Calculated properties

Within RPBE ΔSCF on r2SCAN+rVV10 geometries, a Ru atom (bonded to 4 C, and to 4 W of the surface) of intact adsorbed (benzene)(1,3-cyclohexadiene)ruthenium on pristine tungsten (110) substrate (coverage 0.88 per nm²) (remark: not checked against measurements; partly dissociated, with a bond stretched by over 18%; less sure for a transition metal in a compound) is found to have a core-level Ru 3d5/2 binding-energy shift (relative to Ru bonded to 10 C in gaseous Ru(C6H6)(chd), after adding the adsorbate-free surface's work function) of -1.06 eV.
Within PBE0-D3(BJ)/SMD//B3LYP-D4, H3PO4-induced splitting of AlCl2(H2O)-NH2 (AlN model cluster) at its Al–N bond under aqueous conditions (3 further explicit waters, etchant at 1 mol/L, a path on which the metal first binds the new group) (remark: this method missed its lab check; the metal has fewer neighbors than in many solids, so may react far more easily than its film; the metal may hold too few waters; ωB97M-V's barriers on metals are below measured ones) is found to have a Δ‡G at 25 °C (greatest increase from the reactants or any preceding local minimum) of 63.0 kJ/mol and a base-10 logarithm of the per-bond Eyring rate in s⁻¹ at 25 °C and an etchant concentration of 1 mol L⁻¹ of 1.7.
A free-standing 1.13 nm thick (111) film of Pt (Fm-3m) (5 atomic layers, with 7.5 N atoms/nm² adsorbed in an ordered layer on the top face) was studied in DFT (PBEsol) (remark: the adsorbed layer is unstable against desorbing as molecules), where its perpendicular offset Δz of N above the highest-lying atom of the film equals 1.07 angstrom and its closest contact distance from adsorbed nitrogen to any platinum atom equals 1.93 angstrom.
SiH3CH3* dissociation to CH3* and SiH3* on the Si-terminated NbSi2(10-12) surface at a precoverage of 5.2 I nm⁻² (1.53 nm² cell) was studied in r2SCAN+rVV10//rev-vdW-DF2 (remark: not checked against measurements; the surface itself rearranges; an adsorbed state may be short-lived; the layer rearranges into a higher form than its reference, and a lower one may exist), where its reaction energy for separately adsorbed reactants and products equals -0.65 eV.
Within ωB97M-V/SMD//B3LYP-D4 with 12 explicit outer waters and a learned potential's vibrations, the aqueous conversion of [Y(C2H4O7P2)(H2O)4]⁻ (capped trigonal prismatic, singlet, ligand bound by 3 phosphoryl O, protonated at alcohol O) to [Y(C2H5O7P2)(OH)(H2O)5]⁻ (square antiprismatic, singlet, ligand bound by 2 phosphoryl O, protonated at alcohol O and phosphoryl O) (balanced by liquid water; ligand, in any protonation state: 1-hydroxyethane-1,1-diphosphonate) (remark: not checked against measurements; unsure by about 10 kJ/mol) is found to have a standard Gibbs energy difference (products − reactants) at 25 °C of 13.0 kJ/mol.
Within r2SCAN with half a core hole, an O atom (neighbours Ga at 1.81 Å (which has 4 O), Zn at 1.93 Å (4 O), Zn at 1.93 Å (4 O)) in non-crystalline Ga-Zn oxide of metal composition Ga:Zn = 2:1 (defect-free, quenched sample 6, 1 eV broadening, energy scale calibrated to ZnO's measured peak) (remark: not checked against measurements; a learned potential made the glass) is found to have an O K-edge absorption cross section at the 1st of 2 peaks of 1.24 Mb and an oxygen K-edge photoabsorption cross section at peak 2 of 2 of 0.44 Mb.
Within r2SCAN molecular dynamics, one impact of a neutral 25 eV H atom on MgO(100) surface without adsorbates (incident along the normal, on a line that passes 1.09 Å from O at the top and 1.11 Å from Mg at the top, slab at 0 K, at the moment of the greatest force on the projectile) (remark: one trajectory, not a mean) is found to have a force acting on the projectile of 54.3 eV/Å, a distance from the impinging particle to its closest magnesium neighbor of 0.80 angstrom and an E_kin,proj of 6.27 eV.
Within DFT (PBEsol), the band of the umbrella of CH3 bonded to C (mixed with the wag of CH2 bonded to C and N; one mode per cell) at the reacting site after the step O-H* + (O)2Hf(NEtMe)2* → (O)3Hf(NEtMe)* + HNEtMe (earlier: Hf(NEtMe)4 binds at O-H and loses NEtMe as HNEtMe, then the grafted group loses NEtMe as HNEtMe to another O-H) on amorphous SiO2 slab bearing 4.1 OH per square nanometer of surface (1.5 nm² cell) (remark: not checked against measurements; one small patch, and a learned potential made the glass; the product may have lower forms; rough, from few k-points) is found to have an in-plane infrared intensity I_x + I_y per cell of 10 km/mol.
Ni(CH3N(CH2)CH2CH2N(CH3)CH3)* → Ni* + CH3N(CH2)CH2CH2N(CH3)CH3* on the Al-terminated NiAl(100) surface was studied in harmonic transition-state theory on RPBE//rev-vdW-DF2 (remark: the barrier may be far too high, as the top wasn't joined to the reactant; no saddle, as the path falls straight to the products), where its log10(k_1/s⁻¹), forward step, T = 200 °C equals 6.5, its log10(k_1/s⁻¹), forward step, T = 300 °C equals 7.7, its log10(k_1/s⁻¹), forward step, T = 400 °C equals 8.5 and its log10 of the reverse rate constant in s⁻¹ at 300 °C, per site at unit coverages equals 10.3.
Within r2SCAN+rVV10, Re_5 cluster on the clean m-HfO2(-111) surface (remark: this method missed its lab check; reactions weren't searched for, so a lower one may exist) is found to have an energy of a surface-bond-breaking form relative to the ground-state intact form of -0.03 eV.
Within RPBE on r2SCAN geometries, vacancy-assisted Re migration in RhAl (Pm-3m) (on Rh's site, paired with a vacancy of Rh) (remark: not checked against measurements; activation energies built on it missed their lab check) is found to have a migration barrier in all three dimensions of 4.14 eV and an energy of the highest solute–vacancy exchange transition state above the lowest-energy solute–vacancy pair of 4.14 eV.
Within DD-PBE0 on HSE06 geometries, a complex of a Sr atom occupying a Zr lattice site and a Ge atom occupying a Zr lattice site in baddeleyite (ZrO2) (charge -1, spin 1/2, about C1 symmetry, nucleus: Zr with 7 O at 2.07 to 2.21 Å, 2.16 Å from the atom with the most spin) (remark: this charge is never the stable one; the isotropic part lacks core polarization) is found to have an axial hyperfine parameter b of ⁹¹Zr (defined by A∥ = a + 2b) of 0.29 MHz.
Within DFT (PBEsol), H at the Σ5 (310)[001] symmetric tilt grain boundary in fcc Al (0.99 solute atoms per nm²) (remark: the same calculation in r2SCAN missed its lab check) is found to have an E_seg at the most stable site (reference: most stable site in bulk Al, negative = bound) of -0.27 eV.
Within PW6B95-D3(BJ)//ωB97X-D3(BJ), the reactant complex of the gas-phase ligand exchange MoO2(acac)2 + SiH2Cl2 → MoO2(acac)Cl + SiH2ClOC(CH3)(CHC(CH3)(O)) (singlet; acac: acetylacetonate) (remark: not checked against measurements) is found to have an enthalpy at 298 K with respect to the infinitely separated reactants of -29.0 kJ/mol.
Within HSE06 hybrid DFT, W on Ge's site in diamond-cubic Ge (Fd-3m) (at the measured lattice, charge -1, spin 1/2, about D2d symmetry, nucleus: Ge with 4 Ge at 2.45 Å, 6.18 Å from the atom with the most spin, mean of 8 alike) (remark: the isotropic part lacks core polarization) is found to have an isotropic ⁷³Ge hyperfine constant of 0.61 MHz and a ⁷³Ge anisotropic hf coupling A_aniso (A∥ = A_iso + 2A_aniso) of 0.06 MHz.
An In atom (neighbours O at 2.15, 2.20, 2.20, 2.25, 2.25 and 2.26 Å; nearest metal Zn at 2.99 Å; 5.7 Å from the defect) at an O vacancy holding one H (charge 0; as H on metal; the missing O was bonded to 2 In and 1 Zn; nearest metals Zn at 1.9 Å, In at 2.1 Å, In at 2.9 Å, In at 3.2 Å and In at 3.4 Å) in amorphous In-Zn oxide (In:Zn = 1:1) was studied in HSE06 on r2SCAN geometries (remark: not checked against measurements; a learned potential made the glass; it may ionize in a larger cell; this method's Ga and In couplings were 30 to 70% too small in two measured radicals; the isotropic part lacks core polarization; this form is never the stable one in HSE06), where its A_iso(¹¹⁵In) equals 69.4 MHz, its principal ¹¹⁵In hyperfine coupling constant of least magnitude equals 68.6 MHz, its ¹¹⁵In hyperfine interaction along the principal axis of second-strongest coupling equals 68.9 MHz and its ¹¹⁵In hyperfine interaction along the principal axis of strongest coupling equals 70.6 MHz.
An ordered monolayer of the thiol C18H38S (R-SH → RS* + H*, R = octadecyl, H* on a surface anion) on bare tetragonal SrTiO3(001), SrO-ended (4.95 molecules per nm², 3 per cell) was studied in rev-vdW-DF2 (remark: this kind of calculation missed its lab check; such tilts were far too large; protons moved, so the layer isn't quite the equation's product), where its avg. tail tilt vs. surface normal equals 30 degrees.
A Tc atom occupying a Si lattice site in 4H-SiC (4H polytype, charge +1, spin 1, on the quasi-cubic site of Si, about C3v symmetry, nucleus: C with 4 Si at 1.89 to 1.92 Å, 3.08 Å from the atom with the most spin) was studied in r2SCAN on HSE06 geometries (remark: in a test radical the isotropic part was over 25% off the all-electron value), where its ¹³C Fermi contact term a equals -1.38 MHz and its dipolar ¹³C hyperfine coupling constant T (A∥ = a_iso + 2T) equals 0.59 MHz.
Within HSE06 hybrid DFT, a complex of a Zn-on-Ga antisite and a Sn atom occupying a Ga lattice site in InGaZnO4 (P2/m) (Ga and Zn ordered in rows, charge +1, spin 1/2, about C1 symmetry, nucleus: O with 1 Zn at 1.97 Å and 3 In at 2.17 to 2.19 Å, 2.87 Å from the atom with the most spin) is found to have an isotropic ¹⁷O HFCC of -5.10 MHz, an A_dip(¹⁷O) (A∥ = A_iso + 2A_dip) of -7.65 MHz, a ¹⁷O quadrupolar coupling constant C_Q of -0.59 MHz, an asymmetry parameter η of 0.31, a spin density integrated over the atom's Voronoi cell of 0.042 electrons and a N_s↑ − N_s↓ in the atom's PAW sphere of 0.001 electrons.
A vanadium atom occupying a La lattice site in A-type La2O3 (charge +1, spin 1/2, about Cs symmetry, nucleus: La with 7 O at 2.37 to 2.72 Å, 3.97 Å from the atom with the most spin, mean of 2 alike) was studied in DD-PBE0 on HSE06 geometries (remark: hardly checked against measurements for such a metal; the isotropic part lacks core polarization), where its ¹³⁹La isotropic hyperfine coupling constant equals -2.64 MHz and its anisotropic ¹³⁹La hyperfine coupling constant b (A∥ = a + 2b) equals -0.25 MHz.
Within PBEsol on r2SCAN geometries, vacancy-assisted W migration in HfC (Fm-3m) (on Hf's site, paired with a vacancy of Hf) (remark: not checked against measurements) is found to have a solute–vacancy binding enthalpy at 0 K (positive when the pair is bound) of 0.64 eV.
Within DFT (PBEsol), the band of the Si-N stretch of NH2 bonded to Si (the lower in wavenumber of 2 such; one mode per cell) at the reacting site after the step N-H* + HfCl4 → N-HfCl3* + HCl on a-Si3N4 with NH2 and NH surface densities of 4.3 and 4.3 nm⁻² (1.2 nm² cell) (remark: not checked against measurements; one small patch, and a learned potential made the glass; the product may have lower forms) is found to have an absolute IR intensity A per cell (E-field perpendicular to the surface) of 16 km/mol.
An interstitial Pt atom in ZnO was studied in HSE06 hybrid DFT (remark: a lower state may be missing; spin-orbit coupling matters here, and is left out; less sure for a partly filled d or f shell; the host's gap may be too narrow; this method missed its lab check), where its trap level E_t − E_v (2+/+) equals 0.81 eV, its trap depth E_c − E_t (2+/+) equals 1.73 eV, its trap level E_t − E_v (+/0) equals 1.52 eV and its trap depth E_c − E_t (+/0) equals 1.03 eV.
Within optB86b-vdW on r2SCAN geometries, vacancy-assisted Pt migration in Ti3SiC2 (P63/mmc) (on Si's site, paired with a vacancy of Si) (remark: the same calculation in r2SCAN missed its lab check) is found to have a Q at fixed vacancy concentration of 0.67 eV.